First-principles data

aqueous conversion of [Pb(C2H4O7P2)(H2O)]²⁻ (distorted pyramidal, with the ion at the apex, singlet, ligand bound by 3 phosphoryl O, protonated at alcohol O) to [Pb(C2H4O7P2)(H2O)2]²⁻ (seesaw, singlet, ligand bound by 2 phosphoryl O, protonated at alcohol O), balanced by liquid water; ligand, in any protonation state: 1-hydroxyethane-1,1-diphosphonate
functional: PBE0-D3(BJ)/SMD//B3LYP-D4 with no outer waters
remark: not checked against measurements
ΔG°(25 °C): 6.0 kJ mol⁻¹